Computed values

| crystal | space group | case | method | remark | result |
|---|---|---|---|---|---|
| trigonal Ba2H3Br | P-3m1 | under +4.5% shear between [11-20] and [1-100] | PET-MAD-S 1.6 (machine-learned potential) | - | energy difference ΔE with respect to the unstrained lattice 3.192 meV per atom; stress in shear 1.067 GPa |
| Mg2NF | I41/amd | +1% biaxial strain in the (110) plane | PBEsol | - | energy difference ΔE with respect to the unstrained lattice 1.439 meV per atom; average in-plane stress (σ_xx + σ_yy)/2 (tensile > 0) 2.416 GPa |
| orthorhombic silicon disulfide | - | uniaxial strain ε = -3% along [100] | PBEsol+D3(BJ) | doubtful: it relaxed to a cell whose proportions differ from the given one's by over 8% | energy difference ΔE with respect to the unstrained lattice 0.430 meV per atom; stress along the uniaxial loading direction (positive for tension) -0.184 GPa |
| orthorhombic HgZn2SeTe2 | Imm2 | uniaxial strain ε = -0.5% along [010] | r2SCAN | - | energy difference ΔE with respect to the unstrained lattice 0.133 meV per atom; stress along the uniaxial loading direction (positive for tension) -0.297 GPa |
| 3R-molybdenum ditelluride | - | +3% biaxial strain parallel to (0001), zero out-of-plane strain | r2SCAN+rVV10 | - | energy difference ΔE with respect to the unstrained lattice 21.46 meV per atom; average in-plane stress (σ_xx + σ_yy)/2 (tensile > 0) 4.302 GPa |
| hexagonal ScPt2Zn3 | P6/mmm | (0001) plane strained biaxially by +1% | PET-MAD-S 1.6 (machine-learned potential) | - | energy difference ΔE with respect to the unstrained lattice 1.934 meV per atom; average in-plane stress (σ_xx + σ_yy)/2 (tensile > 0) 1.894 GPa |
| GaPSSe3 | P1 | +1.5% biaxial strain in the (001) plane, other dimensions held | PBEsol | - | energy difference ΔE with respect to the unstrained lattice 1.346 meV per atom; average in-plane stress (σ_xx + σ_yy)/2 (tensile > 0) 0.560 GPa |
| SnGeSi6 | Pmm2 | +4.5% shear strain between [010] and [001] | PBEsol | - | energy difference ΔE with respect to the unstrained lattice 8.581 meV per atom; stress in shear 2.791 GPa |